First-principles data

We ran HSE06 on Hg_Cu in CaCu2O4 in No. 53 (1-in-8 replacement) (remark: doubtful: two programs disagree under PBEsol) and found that its ΔE_sub is 2.1 eV.
When Si_Ge in GeO4Ti in No. 18 (1-in-8 replacement) is calculated with mBEEF (remark: doubtful: it includes the strain energy of another functional's geometry), the ΔE_sub is -2.6 eV.
We ran HSE06 on Zn substituting for Ag in Au6Ag in P4/mmm (1 in 4) (remark: doubtful: it includes the strain energy of another functional's geometry) and found that its ΔE_sub is -0.5 eV.
We ran PBEsol on Co substituting for Ag (site 2 of 3) in Ag4SiSe4 in Cm (1 in 16) and found that its ΔE_sub is 1.2 eV.
We ran PBEsol on Pt_Au in Au2Mg3Zn in No. 123 (1-in-16 replacement) and found that its ΔE_sub is -0.5 eV.
When Mg_Sc in GaIn2N4Sc in No. 8 (1-in-4 replacement) is calculated with PBEsol, the ΔE_sub is 3.1 eV.
We ran PET-OMAD-S (machine-learned potential) on As_Ge (site 5 of 6) in CGe6 in No. 12 (1-in-24 replacement) and found that its ΔE_sub is 0.2 eV.
We ran mBEEF on Cd substituting for Au (site 1 of 3) in Sr2MgAu4In3 in C222 (1 in 12) (remark: doubtful: it includes the strain energy of another functional's geometry) and found that its ΔE_sub is 0.6 eV.
We ran HSE06 on Ag_Zn (site 2 of 5) in Ca2NiZn7 in No. 21 (1-in-21 replacement) (remark: doubtful) and found that its ΔE_sub is 0.2 eV.
We ran r2SCAN on Si_C in CMo3N5Nb3 in No. 156 (1-in-4 replacement) and found that its ΔE_sub is 4.1 eV.
When Ti substituting for Mn in YMnCrSi2 in I-4m2 (1 in 5) is calculated with PBEsol, the ΔE_sub is -0.3 eV.
We ran PBEsol on Co_Ag in AgNiTe2 in No. 166 (1-in-7 replacement) and found that its ΔE_sub is 0.8 eV.
We ran LDA on Ga_Sn in Ca2O4Sn in No. 74 (1-in-4 replacement) (remark: doubtful: it includes the strain energy of another functional's geometry) and found that its ΔE_sub is 2.2 eV.
We ran WC on Ti_Mg in wurtzite MgTe (1-in-24 replacement) (remark: doubtful: it includes the strain energy of another functional's geometry) and found that its ΔE_sub is 1.9 eV.
When Au substituting for Ag in Ru6CoAg in P4/mmm (1 in 4) is calculated with HSE06, the ΔE_sub is -0.9 eV.
When Li substituting for Hg in Cd2Hg2ZnS5 in F222 (1 in 6) is calculated with HSE06, the ΔE_sub is -0.4 eV.